Calculated properties

Q: What does r2SCAN+rVV10 and r2SCAN give for ordered Hg0.5Zn0.5Te [#115]?
A: The largest harvesting figure is 0.2 GPa.

Task: estimate the r2SCAN+rVV10 and r2SCAN result for Ba2SiSe5 [#8].
Answer: largest harvesting figure 4.7 GPa

Task: estimate the r2SCAN+rVV10 and r2SCAN result for In4SiS4 [Cc].
Answer: largest harvesting figure 1.4 GPa

Q: What does r2SCAN+rVV10 and r2SCAN give for HgAsP [#156]?
A: The largest harvesting figure is 0.18 GPa.

Task: estimate the r2SCAN+U+rVV10 and HSE06 result for Mn2VO9 (manganese vanadium oxide) [#4].
Answer: largest harvesting figure 0.42 GPa

Task: estimate the DFT (r2SCAN) result for TeO2 [#43].
Answer: largest harvesting figure 17.5 GPa

Q: What does DFT (r2SCAN) give for Sn3PS4F3 [R3]?
A: The largest harvesting figure is 2.1 GPa.

Q: What does DFT (r2SCAN) give for Pr4O4Se3 [Amm2]?
A: The largest harvesting figure is 16.1 GPa.